DFT results

La2PdTe (Cmcm) by r²SCAN+rVV10 -> N(E_F) 0.67 per eV per atom
Ba4NiZn3 (Pmm2) by r2SCAN meta-GGA -> N(E_F) 0.81 per eV per atom